HF-promoted aqueous-phase hydrolysis of the Si-O linkage in the Si(OH)3-OSi(OH)3 cluster representing SiO2, 3 extra explicit H2O, [etchant] = 1 M, associative pathway
functional: r²SCAN-D4/SMD//B3LYP-D4
remark: this method missed its lab check
Δ‡G at 25 °C (greatest increase from the reactants or any preceding local minimum): 71.5 kJ/mol
log10 of the Eyring rate constant per bond (s⁻¹) at 25 °C and 1 M etchant: 0.3

aqueous-phase scission of the gallium–phosphorus bond in Ga(OH)2(H2O)-PH2 (a molecular model for GaP) by the OH⁻ ion, 1 further explicit water, etchant at 1 mol/L, hydrolysis
functional: ωB97M-V/C-PCM//B3LYP-D4
remark: this method missed its lab check; the metal has fewer neighbors than in many solids, so may react far more easily than its film; the metal may hold too few waters; with so few waters the separated reactants lie too high, so the etchant seems too reactive; ωB97M-V's barriers on metals are below measured ones
Δ‡G at 25 °C (greatest increase from the reactants or any preceding local minimum): 99.9 kJ/mol
log10 of the Eyring rate constant per bond (s⁻¹) at 25 °C and 1 M etchant: -4.7

aqueous reaction Si(NH2)2F-NHSiH3 + HF2⁻ (Si–N scission, SiN_x cluster model), associative alternative to the lowest reaction path identified, at 1 M etchant with 3 more explicit waters
functional: ωB97M-V/SMD//B3LYP-D4
remark: this method missed its lab check; ωB97M-V's Si-N barriers are far below those from measured etch rates
Δ‡G at 25 °C (greatest increase from the reactants or any preceding local minimum): 67.8 kJ/mol

Si–N bond scission by aqueous HF/H3PO4 in the SiN_x model cluster SiF3-NHSiH3, associative mechanism, not the lowest pathway located, 3 additional explicit waters, preformed etchant complex at 1 mol/L
functional: ωB97M-V/C-PCM//B3LYP-D4
remark: this method missed its lab check; rough, as a constrained structure stands in for a saddle; the vibrations don't confirm a saddle; ωB97M-V's Si-N barriers are far below those from measured etch rates
Δ‡G at 25 °C (greatest increase from the reactants or any preceding local minimum): 56.7 kJ/mol

attack of HF2⁻ in water that breaks the Si-Si dimer bond (SiH-Si) of a nine-atom Si(100) cage capped with H (a silicon cluster model), 3 extra explicit H2O, [etchant] = 1 M, associative pathway
functional: ωB97M-V/C-PCM//B3LYP-D4
remark: this method missed its lab check
Δ‡G at 25 °C (greatest increase from the reactants or any preceding local minimum): 79.6 kJ/mol
log10 of the Eyring rate constant per bond (s⁻¹) at 25 °C and 1 M etchant: -1.2

splitting of the silicon–nitrogen bond of Si(OH)2-NH in the Si(OH)2NH(SiH2NH)2 ring, a molecular model of silicon nitride, through H3O⁺-mediated acid hydrolysis in water, 3 extra explicit H2O, [etchant] = 1 M, associative pathway
functional: ωB97M-V/C-PCM//B3LYP-D4
remark: this method missed its lab check; ωB97M-V's Si-N barriers are far below those from measured etch rates
Δ‡G at 25 °C (greatest increase from the reactants or any preceding local minimum): 44.4 kJ/mol
log10 of the Eyring rate constant per bond (s⁻¹) at 25 °C and 1 M etchant: 5.0

the aqueous oxidation of the Ge-H bond of GeH(GeH3)2-H (a cluster model of germanium) by HO2⁻, 2 further explicit waters, etchant at 1 mol/L, one-step oxidation
functional: PBE0-D3(BJ)/SMD//B3LYP-D4
remark: this method missed its lab check; B3LYP-D4 and ωB97M-V disagree, so the saddle may be misplaced; ωB97M-V's barriers for Ge and SiGe are far above those from measured etch rates
Δ‡G at 25 °C (greatest increase from the reactants or any preceding local minimum): 115.0 kJ/mol
log10 of the Eyring rate constant per bond (s⁻¹) at 25 °C and 1 M etchant: -7.4

Si-O bond breaking by HF2⁻(aq) in a cluster model of hydrogen silsesquioxane (SiH(OH)2-OSiH3), 3 extra explicit H2O, [etchant] = 1 M, associative pathway
functional: r²SCAN-D4/SMD//B3LYP-D4
remark: this method missed its lab check
Δ‡G at 25 °C (greatest increase from the reactants or any preceding local minimum): 30.3 kJ/mol
log10 of the Eyring rate constant per bond (s⁻¹) at 25 °C and 1 M etchant: 7.5